DFT results

r2SCAN+rVV10 predicts that a film of BeO (0001)A (P63mc) on Te2O5 (001) (P21) has an interfacial work of separation of 1.71 J/m2, a minimum interfacial distance of 1.55 Å and a dipole-induced potential shift at the interface of -0.240 eV.
r2SCAN+rVV10 gives a film of TiSi2 (001) (Cmcm) on BAsO4 (100) (I-4) (remark: this method failed a lab check: work of separation) an interfacial work of separation of 1.55 J/m2.